rev-vdW-DF2 gives CH3OH adsorbed on Hf/N-terminated HfN(100) a change in zero-point energy upon adsorption of 0.05 eV, a net Bader charge of the adsorbate of -0.08 e, a work function change upon adsorption at one adsorbate per 1.03 nm² of -0.35 eV and a highest harmonic vibrational frequency of the adsorbate of 3435 cm⁻¹. HSE06 on r²SCAN geometries gives an O atom (bonded to 1 In and 2 Zn; 2.77 Å from the defect) at an O vacancy (charge 0; the missing O was bonded to 3 In and 1 Zn; nearest metals In at 1.7 Å, Zn at 1.9 Å, In at 2.5 Å, In at 2.6 Å and In at 3.2 Å) in amorphous In-Ga-Zn-O (In:Ga:Zn = 2:1:3) (remark: such values missed their lab check; a learned potential made the glass; includes a lasting rearrangement of the glass) a ¹⁷O quadrupolar coupling constant C_Q of 4.98 MHz.